Compound & Theory & Shortest nearest-neighbour distance across the interface [angstrom] & Interface dipole Δ [eV] \\
\hline
cubic Nb3Sn (110)/monoclinic HfS3 (001) interface & r²SCAN+rVV10 & 2.43 & -0.954 \\
face-centered cubic Rh (100)/cubic BaO (100) interface & r²SCAN+rVV10 & 2.22 & 3.53 \\